Q: What does PBEsol give for monoclinic Rb2PdAsP (space group P21/m, monoclinic) (+1.2% biaxial strain in the (001) plane) (remark: doubtful)?
A: The mean electronic relative permittivity is 7.479 and the long-wavelength refractive index (mean over directions) is 2.735.

Task: estimate the LDA result for trigonal GaPbIO6 (space group P312, trigonal) (-0.5% biaxial strain in the (0001) plane).
Answer: mean electronic relative permittivity 4.531 and long-wavelength refractive index (mean over directions) 2.129

Q: What does r2SCAN give for tetragonal Cs4TlI4Cl (space group I4, tetragonal)?
A: The mean electronic relative permittivity is 2.841, the long-wavelength refractive index (mean over directions) is 1.686 and the birefringence (extraordinary less ordinary index) is -0.061.

Task: estimate the PBEsol result for rhombohedral LuAgSSe (space group R-3m, rhombohedral) (+3% biaxial strain in the (11-20) plane, other dimensions held) (remark: doubtful).
Answer: mean electronic relative permittivity 9.005 and long-wavelength refractive index (mean over directions) 3.001

Q: What does r2SCAN give for tetragonal SnC (space group P42/mnm, tetragonal) (+0.5% uniaxial strain along [001]) (remark: doubtful)?
A: The mean electronic relative permittivity is 8.922 and the long-wavelength refractive index (mean over directions) is 2.987.

Q: What does r2SCAN+D3(BJ) give for monoclinic Al2IBr (space group C2/m, monoclinic) (remark: doubtful)?
A: The mean electronic relative permittivity is 5.250 and the long-wavelength refractive index (mean over directions) is 2.291.

Task: estimate the PBEsol+D3(BJ) result for tetragonal Li2LaAlO4 (space group I-42m, tetragonal).
Answer: mean electronic relative permittivity 3.813, long-wavelength refractive index (mean over directions) 1.953 and birefringence (extraordinary less ordinary index) 0.045

Task: estimate the PBEsol result for TiSi2C3 (space group I-4m2) (remark: doubtful).
Answer: mean electronic relative permittivity 10.99 and long-wavelength refractive index (mean over directions) 3.316

Q: What does PBEsol give for orthorhombic CdZn3SeTe3 (space group Amm2, orthorhombic) (+1% biaxial strain in the (010) plane, other dimensions held) (remark: doubtful)?
A: The mean electronic relative permittivity is 8.906 and the long-wavelength refractive index (mean over directions) is 2.984.

Q: What does r2SCAN give for monoclinic CaP2N4 (space group Cc, monoclinic)?
A: The mean electronic relative permittivity is 4.168 and the long-wavelength refractive index (mean over directions) is 2.042.

Task: estimate the PBEsol result for cubic BeHg3S4 (space group P-43m, cubic) (remark: doubtful).
Answer: mean electronic relative permittivity 9.902, mean lattice thermal conductivity at 300 K 1.354 W/(m K), mean lattice thermal conductivity at 300 K with a single isotope of each element 1.357 W/(m K) and long-wavelength refractive index (mean over directions) 3.147

Q: What does PBEsol give for tetragonal ThCl4 (space group I41/amd, tetragonal)?
A: The mean electronic relative permittivity is 3.922, the long-wavelength refractive index (mean over directions) is 1.980 and the birefringence (extraordinary less ordinary index) is -0.103.

Task: estimate the PBEsol result for monoclinic Cs4AuIBrCl (space group P2/m, monoclinic).
Answer: mean electronic relative permittivity 2.966 and long-wavelength refractive index (mean over directions) 1.722

Q: What does LDA give for Mg2Zn2STe2Se (space group Pm) (remark: doubtful)?
A: The mean electronic relative permittivity is 6.665 and the long-wavelength refractive index (mean over directions) is 2.582.

Task: estimate the r2SCAN+D4 result for orthorhombic Li2RbPSe2S2 (space group Fmm2, orthorhombic).
Answer: mean electronic relative permittivity 4.148 and long-wavelength refractive index (mean over directions) 2.037

Q: What does r2SCAN+D3(BJ)-ATM give for monoclinic CsRbLiSb (space group P21/m, monoclinic)?
A: The mean electronic relative permittivity is 5.564 and the long-wavelength refractive index (mean over directions) is 2.359.

Q: What does r2SCAN give for monoclinic LiTaNb2O8 (space group Cm, monoclinic)?
A: The mean electronic relative permittivity is 4.417 and the long-wavelength refractive index (mean over directions) is 2.102.

Q: What does r2SCAN give for triclinic Ag2B2Se3S (space group P1, triclinic)?
A: The mean electronic relative permittivity is 6.322 and the long-wavelength refractive index (mean over directions) is 2.514.

Q: What does r2SCAN give for monoclinic BaSrCaB2O6 (space group Cm, monoclinic)?
A: The mean electronic relative permittivity is 3.127 and the long-wavelength refractive index (mean over directions) is 1.768.

Task: estimate the PBEsol result for K4SnPbSe2Te2 (space group Pm) (remark: doubtful).
Answer: mean electronic relative permittivity 6.052 and long-wavelength refractive index (mean over directions) 2.460

Q: What does LDA give for orthorhombic MgP2 (space group Pna21, orthorhombic)?
A: The mean electronic relative permittivity is 7.880 and the long-wavelength refractive index (mean over directions) is 2.807.

Q: What does PBEsol give for MgGeAs2 (space group Pna21) (remark: doubtful)?
A: The mean electronic relative permittivity is 11.68 and the long-wavelength refractive index (mean over directions) is 3.417.

Q: What does r2SCAN+D3(BJ)-ATM give for rhombohedral Li7TaO6 (space group R3, rhombohedral) (+2.4% uniaxial strain along [0001], other dimensions held)?
A: The mean electronic relative permittivity is 3.231, the long-wavelength refractive index (mean over directions) is 1.798 and the birefringence (extraordinary less ordinary index) is 0.054.

Q: What does PBEsol give for orthorhombic Ag2SiSe3 (space group Cmc21, orthorhombic) (remark: doubtful)?
A: The mean electronic relative permittivity is 9.636 and the long-wavelength refractive index (mean over directions) is 3.104.